Simulation summary

We ran MACE-MPA-0 (machine-learned potential) on ordered TiSi0.75Ge0.25 (No. 10) (remark: doubtful) and found that its lowest Γ-point phonon frequency excluding acoustic modes (imaginary reported as negative) is -83.54 cm^-1.
When CuAgSe (No. 63) is calculated with r²SCAN, the lowest Γ-point phonon frequency excluding acoustic modes (imaginary reported as negative) is 27.28 cm^-1.
When Ta2O5 (No. 59) (under biaxial strain of +0.75% in the (001) plane) is calculated with GGA-PBEsol, the lowest Γ-point phonon frequency excluding acoustic modes (imaginary reported as negative) is 11.32 cm^-1.
When Y2Te2S (No. 166) is calculated with r2SCAN+rVV10, the lowest Γ-point phonon frequency excluding acoustic modes (imaginary reported as negative) is 49.55 cm^-1.
When Mg2LaTaO6 (P4/mmm) is calculated with SevenNet-l3i5 (machine-learned potential), the lowest Γ-point phonon frequency excluding acoustic modes (imaginary reported as negative) is -314.6 cm^-1.
We ran DFT-LDA on B2NP (No. 160) (under biaxial strain of -1% in the (0001) plane) and found that its lowest Γ-point phonon frequency excluding acoustic modes (imaginary reported as negative) is 291.5 cm^-1.
When V2HfC3 (No. 12) is calculated with SevenNet-l3i5 (machine-learned potential), the lowest Γ-point phonon frequency excluding acoustic modes (imaginary reported as negative) is 96.37 cm^-1.
When 6H-SiC (P63mc) (started as P63mc (form 2)) is calculated with PBE+D3(BJ), the lowest Γ-point phonon frequency excluding acoustic modes (imaginary reported as negative) is 140.8 cm^-1 and the ⟨ε∞⟩ is 7.056. In the lab, it shows an electronic permittivity of 6.52 (6H).
We ran GGA-PBE on KNbO2S (P4mm) (+3% biaxial strain in the (001) plane) and found that its lowest Γ-point phonon frequency excluding acoustic modes (imaginary reported as negative) is -177.2 cm^-1, its ⟨ε∞⟩ is 4.950 and its long-wavelength refractive index n∞ averaged over polarisation directions is 2.225.
We ran GGA-PBE on TaCoCuAl (P4mm) and found that its lowest Γ-point phonon frequency excluding acoustic modes (imaginary reported as negative) is 129.8 cm^-1.
When Ga2NP (No. 156) (ε_[0001] = +1.2%, uniaxial) is calculated with GGA-PBEsol, the lowest Γ-point phonon frequency excluding acoustic modes (imaginary reported as negative) is 91.38 cm^-1.
When a 2D slab of ordered InSe0.5S0.5 is calculated with GGA-PBE, the lowest Γ-point phonon frequency excluding acoustic modes (imaginary reported as negative) is 39.81 cm^-1.
When Al8P3As5 (Pm) (-2.4% uniaxial strain along [001]) is calculated with GGA-PBEsol, the lowest Γ-point phonon frequency excluding acoustic modes (imaginary reported as negative) is 59.18 cm^-1.
We ran PET-OMat-S+D3(BJ) (machine-learned potential) on V3In3N8 (No. 174) and found that its lowest Γ-point phonon frequency excluding acoustic modes (imaginary reported as negative) is -151.6 cm^-1.
We ran GGA-PBEsol on ordered Ba0.5Sr0.5TiO3 (No. 99) (under biaxial strain of +3% in the (001) plane) and found that its lowest Γ-point phonon frequency excluding acoustic modes (imaginary reported as negative) is -257.6 cm^-1, its ⟨ε∞⟩ is 6.638 and its long-wavelength refractive index n∞ averaged over polarisation directions is 2.576. As measured, Ba0.5Sr0.5TiO3 (alloy, Pm-3m) has an electronic permittivity of 5.48 (298 K, square of refractive index, film deposited at 50% OMR, refractive index squared) and a refractive index of 2.37 (film, at 600 nm, 298 K).
When Hf3SSe5 (No. 156) is calculated with r2SCAN+rVV10, the lowest Γ-point phonon frequency excluding acoustic modes (imaginary reported as negative) is 17.78 cm^-1.
When Al2S2Te (No. 109) is calculated with SevenNet-0 (machine-learned potential), the lowest Γ-point phonon frequency excluding acoustic modes (imaginary reported as negative) is 55.33 cm^-1.
When W6C5 (C2/m) is calculated with PET-OMAD-S (machine-learned potential), the lowest Γ-point phonon frequency excluding acoustic modes (imaginary reported as negative) is 89.12 cm^-1.
We ran GGA-PBEsol on a sheet of InSbSTe2 and found that its lowest Γ-point phonon frequency excluding acoustic modes (imaginary reported as negative) is 13.35 cm^-1.
We ran rigid-ion Morse (force field) on Sn3Ti2O10 (No. 113) and found that its lowest Γ-point phonon frequency excluding acoustic modes (imaginary reported as negative) is 91.44 cm^-1.
We ran SevenNet-l3i5+D3(BJ) (machine-learned potential) on Ga4PN3 (No. 215) (under 5 GPa) and found that its lowest Γ-point phonon frequency excluding acoustic modes (imaginary reported as negative) is 137.4 cm^-1.
We ran CHGNet 0.3.0 (machine-learned potential) on HfZrGe2O8 (C222) and found that its lowest Γ-point phonon frequency excluding acoustic modes (imaginary reported as negative) is 70.12 cm^-1.
When AlScO3 (No. 194) is calculated with DFT-LDA, the lowest Γ-point phonon frequency excluding acoustic modes (imaginary reported as negative) is 136.2 cm^-1, the ⟨ε∞⟩ is 4.085, the long-wavelength refractive index n∞ averaged over polarisation directions is 2.021 and the ne − no is -0.085.
When PbSiC2 (P3m1) (-1% biaxial strain in the (10-10) plane) is calculated with PET-OMat-S (machine-learned potential), the lowest Γ-point phonon frequency excluding acoustic modes (imaginary reported as negative) is 135.2 cm^-1.